Computed values

Crystal & System & Method & Remark & Energy change on moving the solute from a substitutional site in bulk CuAl$_{2}$ to the most stable segregation site [eV] \\
\hline
Ti at a Cu site of the [001] Σ5 (310) symmetric tilt grain boundary in θ-CuAl$_{2}$ & 0.91 nm² per solute atom & RPBE & not checked against measurements; a lower, rearranged form isn't counted & -0.34 \\